First-principles data

Crystal & Symmetry & Functional & Average of the 15 shortest interatomic distances from the Nb site [Å] \\
\hline
titanium niobium cobalt silicide TiNbCo$_2$Si$_2$ & P2$_1$/m & DFT-PBE & 2.862 \\